With r2SCAN meta-GGA, we obtain for Al3YN4 (#8) an explicit (electron-phonon) part of the temperature derivative of the energy gap at 300 K of -0.70 meV/K, an electron-phonon zero-point renormalization of the band gap (fixed lattice) of -355 meV and a vibrational correction to the static bandgap at 300 K without lattice expansion of -493 meV. Calculations on TaSr2Na3O6 (#12) (temp. 600 K) with r2SCAN meta-GGA yield a percentage ratio of third-order to harmonic forces under classical thermal sampling of 26, a four-phonon share of heat-carrying phonon scattering in per cent of 17 and a percentage of lattice thermal conductivity from wave-like tunnelling of 20. Calculations on BiMnO(PO4) (P-1) (at 600 K) with r2SCAN+U yield a phonon frequency below which 50% of the heat is carried for a grain size of 100 nm of 45 cm^-1 and a phonon frequency below which 90% of the heat is carried for a grain size of 100 nm of 292 cm^-1. Calculations on electron transport in barium zirconium borate (BaZr(BO3)2) (#167) with HSE06 with spin–orbit coupling yield a S at carrier concentration 1e+18 cm⁻³ and T = 300 K of -545 μV K⁻¹, a S at carrier concentration 1e+19 cm⁻³ and T = 300 K of -348 μV K⁻¹, a S at carrier concentration 1e+20 cm⁻³ and T = 300 K of -164 μV K⁻¹ and a S at carrier concentration 1e+21 cm⁻³ and T = 300 K of -46 μV K⁻¹.